1. slab model of the monoclinic HfO<sub>2</sub> (-111) surface (P21/c, free-standing, 6 cation layers), 2 substitutional La (surface-layer Hf site) and 1 V_O per 44 Å² supercell, clean slab: PBEsol on r2SCAN+rVV10 geometries (remark: the same calculation in r2SCAN+rVV10 missed its lab check) seg. energy w.r.t. mid-film (negative means favorable) -1.530 eV per La
2. a free-standing (100) film of 6 cation layers cut from polar orthorhombic (Pca21) Hf0.5Zr0.5O2, polar axis c, Hf and Zr in alternate planes, 1×2 cell, bare, doped with 2 La for Hf and 1 O vacancy per 51 Å² cell, dopants in the outermost cation layer at the face with the lower vacuum level before doping: PBEsol on r2SCAN+rVV10 geometries (remark: the same calculation in r2SCAN+rVV10 missed its lab check; the doped film is only metastable; the doped film is only metastable with the dopants in the middle) seg. energy w.r.t. mid-film (negative means favorable) -1.252 eV per La